DFT results

1. LiInSnSe4 (I212121, orthorhombic): HSEsol volume 25.7 Å³ per atom
2. Ga3AlO6 (P63/mcm): DFT (r2SCAN) density 5.33 g/cm³, energy above competing phases 285 meV/atom, cohesive energy 5.02 eV/atom
3. Li3MnAl3O7 (R3m, rhombohedral): r2SCAN+U density 3.73 g/cm³, energy above competing phases 49 meV/atom
4. ZnSiO3 (R-3): hybrid DFT (HSE06) computed least direct gap 4.91 eV
5. Cr7N (C2/m): DFT (r2SCAN) energy of formation -0.10 eV per atom
6. Ba2SrFeN3 (P61): DFT (r2SCAN) computed band gap 0.15 eV
7. HfSbSiSe6 (P21/c, monoclinic): r2SCAN+rVV10 volume 26.1 Å³ per atom
8. Li2AgSiO4 (P42/m, tetragonal): hybrid DFT (HSE06) computed band gap 2.07 eV
9. Fe5CoGaGe (Pmm2, orthorhombic): DFT (r2SCAN) density 8.36 g/cm³, cohesive energy 4.43 eV/atom, states at Fermi level 0.503 per eV per atom
10. Ti3B (Pmn21, orthorhombic): DFT (r2SCAN) density 4.58 g/cm³, energy above competing phases 13 meV/atom, cohesive energy 5.49 eV/atom, states at Fermi level 0.66 per eV per atom
11. MoOCl2 (molybdenum oxide dichloride) (Immm, orthorhombic): r2SCAN+rVV10 largest atomic moment 0.90 μB, magnetisation 0.00 T, size of the spin polarisation at Fermi level 0.00 %
12. Hf4NiB (P4/mcc, tetragonal): DFT (r2SCAN) energy of formation -0.33 eV per atom
13. Ni2Pd5Te (C2/m, monoclinic), u: 7.1, double counting: fixed, bands: pbesol, kelvin: 600: PBEsol+DMFT at 600 K with U = 7.1 eV and a fixed double counting magnetic ions' share of the states at the poorer edge of the gap by DMFT, taken as 0 if there is no gap or a wide band sets it 0.00 %
14. SnMo2O7 (Pnna, orthorhombic): r2SCAN+rVV10 net moment 0.03 μB per atom
15. MoGe2 (molybdenum digermanide) (Fddd, orthorhombic): DFT (r2SCAN) net moment 0.00 μB per atom
16. CaBiFeO4 (Pmc21, orthorhombic): r2SCAN+U net moment 0.00 μB per atom
17. LiGdHfO4 (I-4m2, tetragonal): DFT (r2SCAN) energy of formation -3.29 eV per atom
18. ScTi3N5 (P-1): DFT (r2SCAN) volume 11.4 Å³ per atom
19. ZnMn3Ti2O8 (Imm2, orthorhombic): r2SCAN+U density 4.70 g/cm³
20. KY2NiO4 (C2/m, monoclinic): r2SCAN+U density 4.49 g/cm³
21. CuAs2 (P21/c, monoclinic): hybrid DFT (HSE06) volume 19.6 Å³ per atom
22. BaClF5 (P21/m): DFT (r2SCAN) density 4.11 g/cm³, cohesive energy 3.27 eV/atom
23. CaSO4 (calcium sulphate) (P3121, trigonal): DFT (r2SCAN) electronic permittivity by r2SCAN 2.62 [measured: CaSO4 (anhydrite, Cmcm): electronic permittivity 2.5 (polycrystal, optical frequencies)]
24. V2AlAs3 (Amm2): r2SCAN+rVV10 (remark: the magnetic order is undecided) largest atomic moment 1.73 μB, magnetisation 0.03 T, size of the spin polarisation at Fermi level 2 %, lead of parallel spins over the best other order -39 meV per magnetic atom
25. Pb3SnTe4(110) (P4/mmm, tetragonal): r2SCAN+rVV10 surface energy 0.31 J/m²
26. LiMn6O12 (P2/m, monoclinic): hybrid DFT (HSE06) Young's modulus in HSE06 336 GPa, shear modulus in HSE06 135 GPa, bulk modulus 217 GPa
27. Mg2CrAu (C2/m, monoclinic): DFT (r2SCAN) volume 17.8 Å³ per atom
28. Y2O3 (yttrium(III) oxide) (P42/mcm, tetragonal): DFT (r2SCAN) density 4.70 g/cm³, cohesive energy 6.86 eV/atom [measured: Y2O3 (Ia-3): density 5050 kg/m³, or 5.05 g/cm³ (298 K, theoretical or single-crystal density); Y2O3 (cubic, Ia-3): cohesive energy 7.27 eV per atom (atomization enthalpy at 298 K, thermochemical cycle)]
29. Cu2TiO5 (C2/m, monoclinic): DFT (r2SCAN) density 4.89 g/cm³, energy above competing phases 127 meV/atom, cohesive energy 4.85 eV/atom
30. Hf2TiNi9 (R-3m): DFT (r2SCAN) shear modulus 95 GPa, Young's modulus 247 GPa
31. MnInAlSe4 (I-4, tetragonal): hybrid DFT (HSE06) computed least direct gap 2.58 eV
32. Ba3FeTiN4 (Cmce, orthorhombic): DFT (r2SCAN) energy of formation -1.08 eV per atom